Computed values

compound & case & functional & remark & E$_{TS}$ − E(gas-phase reactant) [eV] \\
\hline
reaction Rh(C2H4)2(Cp)* → Rh(cyclo[CCHCHCHCH])(C2H4)2* + H* on Rh(211) precovered with 1.7 (Cp) per nm² & 1.78 nm² cell & r2SCAN+rVV10//rev-vdW-DF2 & the same calculation in rev-vdW-DF2 missed its lab check on clean surfaces' barriers; the layer rearranges into a higher form than its reference, and a lower one may exist; the search may have missed a lower arrangement of the layer; the slab's lower magnetic state isn't used & -2.50 \\